- In-Ga-Zn oxide (amorphous, 10:1:1 metal atomic ratio), In atom (bonded to 6 O at 2.12 to 2.42 Å), quenched structure 4, no defects: LAK on r²SCAN geometries (remark: such values missed their lab check, which had only other elements; a learned potential made the glass) ¹¹⁵In quadrupolar coupling constant C_Q 171 MHz
- the aqueous reaction Br2 + Te(GeH3)(GeH2OH) → TeBr(GeH3) + GeH2Br(OH), undissociated molecules at 1 mol/L in pure water, no explicit solvent: LC-ωPBE-D3(BJ)/SMD//B3LYP-D4 (remark: checked against only a few measurements) ΔG_rxn at 25 °C -149.0 kJ/mol
- CH3C(O)CHCCH2/Mo(321) adsorption system: optB88-vdW//rev-vdW-DF2 (remark: the same calculation in rev-vdW-DF2 missed its lab check on binding energies) G_ads (harmonic), 10 Pa, 200 °C -2.95 eV, G_ads (harmonic), 10 Pa, 300 °C -2.63 eV, G_ads (harmonic), 10 Pa, 400 °C -2.30 eV
- C54 TiSi2 with Mo substituted on Ti sites at the (011) twin boundary, areal solute density 1/1.13 nm⁻², indices referred to a cell with a < b < c: GGA-PBEsol (remark: not checked against measurements) change in ideal work of separation per segregant atom, Rice-Wang thermodynamic model, segregant at its most favourable site on either fracture surface (negative if embrittling) -0.10 eV
- Si2N2O [Cmc21], Zn on Si's site, charge +1, spin 3/2, about C1 symmetry, nucleus: Zn with 1 O at 1.81 Å and 3 N at 1.92 to 1.97 Å, part of the defect, 1.97 Å from the atom with the most spin: DD-PBE0 on HSE06 geometries (remark: not fully relaxed) ⁶⁷Zn quadrupolar coupling constant CQ -21.2 MHz, local spin population from Voronoi analysis 0.035 electrons
- bare W(110) versus amorphous Si3N4 with 4.3 NH2 and 4.3 NH per nm², initial uptake of MoOF4 after the inhibitor aniline (100 Pa; a full layer wherever it stays), precursor at 10 Pa: transition-state theory on r²SCAN+rVV10 (no better than guessing on published processes) (remark: this method missed its lab check on sticking probabilities; first steps on ideal surfaces, not a film's selectivity; one patch of a glass that a learned potential made; the slab has a lower form; this approach missed its lab check on selectivity; uptake on W(110) may be too high) lg of the substrate-to-substrate uptake rate ratio, W(110) divided by Si3N4, T = 250 °C 0.0, lg of the substrate-to-substrate uptake rate ratio, W(110) divided by Si3N4, T = 400 °C 0.0, lg of the substrate-to-substrate uptake rate ratio, W(110) divided by Si3N4, T = 550 °C 0.1
- SiHCl3 on free-standing monolayer MoS2 with 1/16 of the top-layer S atoms removed, molecular adsorption, coverage 0.72 nm⁻²: rev-vdW-DF2//r²SCAN+rVV10 (remark: not checked against measurements) adsorption energy, negative when adsorption is favourable -0.40 eV
- clean copper (111) surface, reaction Hf(OtBu)4 → Hf(OtBu)3* + OtBu* (Hf(OtBu)4 = tetrakis(tert-butoxo)hafnium) at a full inhibitor layer of aniline (bound by aniline → C6H6N* + ½ H2; 5.4 per nm²), less one molecule per cell,, surface cell area 1.48 nm², p = 10 Pa: transition-state theory on rev-vdW-DF2//r²SCAN+rVV10 (remark: not checked against measurements; a surface atom is drawn up, over an unknown barrier; from a constrained structure, not a true saddle; the inhibitors move aside, over an unknown barrier; with estimated vibrations) base-10 logarithm of the unimolecular rate constant from the adsorbed state in s⁻¹ at 250 °C -26.4
- isolated neutral K–La atom pair, lowest electronic state found, classical scattering, repulsive part of the potential, vs. center-of-mass energy: scalar-relativistic LDA (remark: not checked against measurements) MTCS at 100 eV 4.85 Å², MTCS at 300 eV 2.87 Å², MTCS at 1000 eV 1.44 Å², MTCS at 3000 eV 0.719 Å²
- aqueous equilibrium [Ce(H2O)9]⁴⁺ + H2PO4⁻ ⇌ [Ce(H2PO4)(H2O)8]³⁺ + H2O, ligand, in any protonation state: phosphate: ωB97M-V/SMD//B3LYP-D4 with 12 explicit outer waters (remark: this method missed its lab check; the method's mean absolute error on like measurements is 1.8 log units) log10 of the complex formation constant at 25 °C 0.9, standard free energy of reaction (ΔG°_r, 25 °C) -5.4 kJ/mol
- adsorbate-free Ru(0001), surface Ru atom (bonded to H and 9 Ru, and to C of the adsorbate; 0.1 Å above the adsorbate-free surface's top heavy atom; one of 3 alike) beside reacted Ru(EtCp)2 (split into C14H16Ru (on Ru) and 2 × H (on Ru)), surface coverage 0.99 nm⁻²: RPBE ΔSCF on r²SCAN+rVV10 geometries (remark: its lab check passed, but had no case like this; other products may be lower) binding energy of the Ru 3d5/2 photoemission line (zero at the Fermi level, calibrated using one measured line) 279.82 eV, ΔBE(Ru 3d5/2) vs. the substrate peak -0.17 eV
- gas-phase reaction Ir(MeCp)(C2H4)2 + NH3 → Ir(NH2)(C2H4)2 + MeCpH: ωB97M(2)//PBE0-D3(BJ) (remark: not checked against measurements) reaction enthalpy at 298 K 249.2 kJ/mol